Calculated properties

We ran MGGAC on a Cl<sub>N</sub> center in Ti<sub>2</sub>AlN MAX phase (site fraction 1/8) and found that its mean density of states in a window of roughly ±0.4 eV centred on E<sub>F</sub> is 0.427 states/eV per atom.
When a N<sub>O</sub> center in Ti<sub>6</sub>CO<sub>2</sub> (P-31m, No. 162) (site fraction 1/6) is calculated with SCAN+rVV10, the mean density of states in a window of roughly ±0.4 eV centred on E<sub>F</sub> is 0.780 states/eV per atom.
We ran r2SCAN meta-GGA on a P<sub>C</sub> center (site 1 of 2) in Hf<sub>4</sub>C<sub>3</sub>Sb (P6<sub>3</sub>/mmc, No. 194) (site fraction 1/18) (remark: doubtful) and found that its mean density of states in a window of roughly ±0.4 eV centred on E<sub>F</sub> is 0.348 states/eV per atom.
When a Pd<sub>Pt</sub> center in La<sub>6</sub>Ir<sub>2</sub>PtNi (R3, No. 146) (site fraction 1/4) is calculated with rev-vdW-DF2, the mean density of states in a window of roughly ±0.4 eV centred on E<sub>F</sub> is 0.747 states/eV per atom.
When a Vac<sub>Ge</sub><sup>×</sup> center (site 6 of 13) in Sn<sub>3</sub>Ge<sub>13</sub> (Cm, No. 8) (48-atom simulation cell) is calculated with HSE06 hybrid DFT, the mean density of states in a window of roughly ±0.4 eV centred on E<sub>F</sub> is 0.121 states/eV per atom.
When a neutral Mg vacancy (next to 1 Al, 10 Mg and 1 Sn) in Mg14AlSn (P312) (48-atom cell) is calculated with HSE06 hybrid DFT, the mean density of states in a window of roughly ±0.4 eV centred on E<sub>F</sub> is 0.388 states/eV per atom.
We ran r2SCAN meta-GGA on Hf substituting for Mo in A15 Mo3Sn (Pm-3n) (1 in 24) and found that its mean density of states in a window of roughly ±0.4 eV centred on E<sub>F</sub> is 0.536 states/eV per atom.
We ran DFT (PBEsol) on TiNiAl<sub>6</sub> (C2, No. 5) and found that its mean density of states in a window of roughly ±0.4 eV centred on E<sub>F</sub> is 0.416 states/eV per atom.
We ran OFR2 on an In<sub>Ge</sub> center (4-fold site) in Sr<sub>2</sub>Pt<sub>4</sub>AlGe<sub>3</sub> (P-4m2, No. 115) (site fraction 1/12) and found that its mean density of states in a window of roughly ±0.4 eV centred on E<sub>F</sub> is 0.534 states/eV per atom.
When Nb<sub>2</sub>Mn<sub>3</sub>Ge (P6<sub>3</sub>/mmc, No. 194) is calculated with EV93, the mean density of states in a window of roughly ±0.4 eV centred on E<sub>F</sub> is 0.965 states/eV per atom, the DOS spin polarization near E<sub>F</sub> is 48.89 % and the highest spin magnetic moment among all atomic sites is 1.281 Bohr magnetons.
When a Vac<sub>Zr</sub><sup>×</sup> center in HfZrCu<sub>6</sub> (Pmm2, No. 25) (32-atom simulation cell) is calculated with r2SCAN+SOC, the mean density of states in a window of roughly ±0.4 eV centred on E<sub>F</sub> is 0.475 states/eV per atom.
We ran DFT (PBEsol) on a Vac<sub>Y</sub><sup>×</sup> center (8-fold site) in Y<sub>4</sub>Rh<sub>3</sub>Au (P4/mmm, No. 123) (32-atom simulation cell) and found that its mean density of states in a window of roughly ±0.4 eV centred on E<sub>F</sub> is 0.544 states/eV per atom.